regular Si-O bond near the interface of HfO2/SiO2 on Si0.75Ge0.25(001) strained to Si, 0.5 Å into the amorphous SiO2 from interface 1, the upper (001) face of Si0.75Ge0.25 against SiO2, total charge 0, reaction: Si-O + H2O → Si-OH + H-O
functional: HISS + transition-state theory with a kT/h prefactor
remark: one path at one site in one model; may include a change elsewhere in the stack; the end differs between HSE06 and r2SCAN; not checked against measurements
log10 of the ZPE-corrected reverse rate constant in s⁻¹ at 125 °C: -0.7
log10 of the ZPE-corrected reverse rate constant in s⁻¹ at 400 °C: 5.1

Sn in place of one Rh atom 2.2 Å below the stepped Rh(211) surface
functional: BEEF-vdW on rescaled rev-vdW-DF2 geometries
remark: the same calculation in rev-vdW-DF2 missed its lab check on pure metals
E$_{f}$(Sn_Rh) with μ_Sn from solid α-Sn and μ_Rh from solid Rh: -0.88 eV
energy of the impurity at this site relative to the same kind of site 4.5 Å deep (negative means more stable here): -0.39 eV

reaction Al(iPr-amd)(CH3)2* → Al(iPr-amd)(CH3)* + CH3* on Al-terminated θ-CuAl2(001), iPr-amd: N,N'-diisopropylacetamidinate
functional: optB88-vdW//rev-vdW-DF2
remark: the same calculation in rev-vdW-DF2 missed its lab check; the barrier may be too low, as DFT didn't follow the whole path
activation energy from the adsorbed reactant: 0.41 eV
apparent activation barrier, referenced to the gas-phase reactant: -0.76 eV

m-ZrO$_{2}$ (space group P21/c) with uncompensated oxygen vacancies at 3.12% of oxygen sites, in its most stable orientation for a coherent match to the (111) plane of the polar polymorph under +2% biaxial strain, Zr$_{32}$O$_{62}$ supercell
functional: DFT-r2SCAN
remark: not checked against measurements
mean static relative permittivity at constant strain: 22.0
static κ normal to the film at fixed strain, with the long axis about 55° and the 2-fold axis about 55° off the film normal and the normal in the obtuse angle: 22.4
average high-frequency dielectric constant ε$_{∞}$: 5.61
smallest principal static relative permittivity, strain-clamped: 18.4
intermediate principal component of the static permittivity tensor (clamped): 23.6
ε$_{max}$^S (static, largest principal value): 23.9

clean Ru(0001), reaction SiH2(NEt2)2 → SiH(NEt2)2* + H* (SiH2(NEt2)2 = bis(diethylamino)silane) at a full inhibitor layer of aniline (bound by aniline → C6H6N* + ½ H2; 1.9 per nm²), less one molecule per cell,, 1.57 nm² surface unit cell
functional: rev-vdW-DF2//r²SCAN+rVV10
remark: not checked against measurements
ΔE, separated reactants → adsorbed products: -3.46 eV

surface reaction hfac(ads) + H$_{2}$O(ads) → Hhfac(ads) + OH(ads) on Ir(211), Hhfac: hexafluoroacetylacetone (enol), hfac: hexafluoroacetylacetonate
functional: optB88-vdW//rev-vdW-DF2
remark: not checked against measurements
energy change of the surface reaction, each species adsorbed on its own: -0.32 eV

gaseous Li(OAc), name: (acetato)lithium
functional: ωB97M-V//ωB97X-D3(BJ)
remark: not checked against measurements; more diffuse functions might bind the anion more
adiabatic electron affinity (AEA): 0.00 eV
anion vertical electron detachment energy (VEDE): 0.02 eV

gas-phase dissociative ionization e⁻ + ZrCl3(Me-amd) → ZrCl3 + Me-amd⁺ (rearranged) + 2 e⁻, Me-amd: N,N'-dimethylacetamidinato
functional: r²SCAN-D4//ωB97X-D3(BJ)
remark: not checked against measurements
0 K thermochemical threshold energy: 12.80 eV

S substituting for Al at the Σ9 (221)[1$\bar{1}$0] symmetric tilt grain boundary in CsCl-type RuAl, one solute per 0.80 nm² of boundary area
functional: DFT-PBEsol
remark: not checked against measurements
Rice-Wang strengthening energy per solute atom (positive = strengthening, negative = embrittling), solute in its most stable site on either fracture surface: -1.29 eV

slab of Ge(110) whose top-layer atoms are each capped with one H, etch step (*Ge)(*GeH)2GeH + HF(g) + NH3(g) → (*Ge)(*GeH)2GeF + H2(g) + NH3(g) (HF replacing H, with NH3 as the proton's relay), 1.36 nm² supercell
functional: transition-state theory on RPBE//r²SCAN+rVV10
remark: r2SCAN+rVV10 missed its lab check on barriers
base-10 logarithm of the first-order rate constant in s⁻¹ for reaction of the adsorbed reactant at 25 °C: -14.3
base-10 logarithm of the first-order rate constant in s⁻¹ for reaction of the adsorbed reactant at 250 °C: -3.2
base-10 logarithm of the first-order rate constant in s⁻¹ for reaction of the adsorbed reactant at 600 °C: 2.7

IrLi [P$\bar{6}$m2]
functional: r²SCAN + Boltzmann transport
remark: this method missed its lab check
a-axis phonon-limited resistivity at 673 K: 15.4 μΩ-cm
c-axis phonon-limited resistivity at 673 K: 3890 μΩ-cm
directionally averaged electron-phonon resistivity at 673 K: 23.0 μΩ-cm

the aqueous cleavage of the Hf-O bond of Hf(OH)3-OHf(OH)3 (a cluster model of HfO2) by HF2⁻, 1 further explicit water, etchant at 1 mol/L, a path on which the metal first binds the new group
functional: ωB97M-V/SMD//B3LYP-D4
remark: this method missed its lab check; includes the metal's uptake of water; the metal may hold too few waters; with so few waters the separated reactants lie too high, so the etchant seems too reactive; forms with a further bridge, which can be much lower, were left out
ΔE$_{el}$(separated reactants → reactant complex): -85.3 kJ mol⁻¹
electronic energy of the first saddle point (Hf–F bond formation) measured from the separated reactants: -84.8 kJ mol⁻¹
ΔE$_{el}$(INT1, bond intact, new non-aqua ligand on the metal) vs. separated reactants: -160.0 kJ mol⁻¹
ΔE‡_elec (separated reactants → TS2, Hf–F bond formation): -135.1 kJ mol⁻¹
electronic energy, with respect to the isolated reactants, of the second intermediate with the bond unbroken and a new group other than H2O bound to the metal centre: -221.0 kJ mol⁻¹
electronic energy of the third transition state (hydrogen transfer) with respect to the separated reactants: -152.7 kJ mol⁻¹

Ga$_{2}$O$_{3}$ in the amorphous state, O atom (bonded to 3 Ga at 1.81 to 1.92 Å), melt-quench model no. 4, without defects
functional: r²SCAN with semicore states
remark: such values missed their lab check; a learned potential made the glass
nuclear quadrupole coupling constant C_Q of ¹⁷O: 6.02 MHz

α-cristobalite SiO2(101) with 4.9 single silanols per nm², Cl atom (in Cl5Si2; bonded to Si; one of 5 alike) of the adsorbed product of the step O-H* + Si2Cl6 → O-Si(SiCl3)Cl2* + HCl (SiCl3 = trichlorosilyl), coverage 0.61 per nm²
functional: r²SCAN ΔSCF on r²SCAN+rVV10 geometries
remark: its lab check passed, but had no case like this; the product may have lower forms
Cl 2p3/2 binding energy (referenced to the vacuum level of the adsorbate-free surface, calibrated to one measured line): 206.04 eV

amorphous Si3N4 with 4.3 NH2 and 4.3 NH per nm², reaction Ru(tmm)(CO)3 → Ru(tmm)(CO)2* + CO (Ru(tmm)(CO)3 = tricarbonyl(trimethylenemethane)ruthenium) at a full inhibitor layer of 2,2,6,6-tetramethyl-3,5-heptanedione (enol) (bound by Hthd + NH2* → C11H19O2* + NH3; 1.7 per nm²), 1.16 nm² cell
functional: rev-vdW-DF2//r²SCAN+rVV10
remark: not checked against measurements; from a constrained structure, not a true saddle; its edge-sharing tetrahedra may be unusually reactive; one patch of a glass that a learned potential made; the slab has a lower form
ΔE‡ relative to the separated reactants: 4.85 eV
surface reaction barrier starting from the adsorbed state: 5.30 eV
TS energy on the inhibited surface relative to that on the uninhibited surface, each at its best site: 3.87 eV

amorphous 1:3:2 indium-gallium-zinc oxide, Zn atom (neighbours O at 1.95, 1.95, 2.17, 2.17 and 2.21 Å; nearest metal Ga at 2.94 Å), melt-quench model no. 2, without defects
functional: DFT-r2SCAN
remark: not checked against measurements; a learned potential made the glass
initial-state ΔBE(Zn 1s) vs. the Zn mean in the defect-free film: 0.14 eV

InP [F$\bar{4}$3m], under equibiaxial tensile strain in the (110) plane, relaxed along the normal
functional: DFT-r2SCAN
initial slope of the equibiaxial stress–strain curve: 134 GPa

the gas-phase addition CrO2Cl2 + NH3 → CrO(NH2)(OH)Cl2
functional: ωB97X-D3(BJ)
remark: a species has a lower, rearranged form
H···N separation in the product after cleavage of this bond: 3.76 angstrom
H–N Mayer bond order in the product (broken bond): 0.00
length of the newly formed Cr–N bond in the product: 1.78 angstrom
MBO of the newly formed Cr–N bond in the product: 1.43
length of the newly formed H–O bond in the product: 0.97 angstrom
MBO of the newly formed H–O bond in the product: 0.92

Mo on Ta's site in amorphous Ta50N32O18, mean over sites
functional: DFT-r2SCAN
remark: not checked against measurements; a learned potential made the glass; the electronic state varies in some hops; some hops differ from the host atom's; sites were chosen for an easy hop of the host's atom
relative activation energy for vacancy hopping vs Ta (barrier difference less binding): 0.42 eV

hydroxylated α-Al$_{2}$O$_{3}$(0001) with 15.3 bridging OH/nm², reaction O-H* + SiMe3(NHSiMe3) → O-SiMe3* + SiMe3(NH2) (first ligand exchange), surface cell area 1.37 nm²
functional: r²SCAN+rVV10
remark: this method missed its lab check on barriers
barrier height referenced to the adsorbed state: 2.15 eV
ΔE$_{TS}$ with reactants at infinite separation as reference: 1.35 eV
reverse activation energy from the adsorbed products: 2.32 eV
effective energy barrier including the desorption step (largest climb from any state to any later state): 2.15 eV

NTi [Fm$\bar{3}$m], isolated [100] nanowire with a diameter of 0.96 nm, made, 32-atom Ti$_{16}$N$_{16}$ repeat unit
functional: PBEsol on rescaled r²SCAN geometries
remark: its moments gain little, and may vanish with more k-points
electronic density of states at the Fermi energy, N(E$_{F}$): 0.672 states/(eV atom)

electron-attachment-induced fragmentation of vapor-phase TaClBr$_{2}$ into TaBr$_{2}$⁻ and neutral Cl
functional: CCSD(T)//ωB97X-D3(BJ)
remark: not checked against measurements; a ground state's spin is unsure
0 K thermochemical threshold energy: 2.89 eV

gas-phase reaction AlH2I → AlH2 + I
functional: ωB97M(2)//PBE0-D3(BJ)
remark: not checked against measurements
BDE at 298 K: 354.8 kJ mol⁻¹

first intermediate in the aqueous oxidation of the Ge-Si bond of Ge(GeH3)(SiH3)(OH)-SiH3 (a cluster model of SiGe) by H2O2, 3 further explicit waters, etchant at 1 mol/L, multistep oxidation; at this point: with the bond whole
functional: ωB97M-V/SMD//B3LYP-D4
Ge–Si(leaving group) Wiberg bond index: 0.33
central Ge atomic charge (IAO): 0.08 e
IAO partial charge of the leaving silicon atom: 0.87 e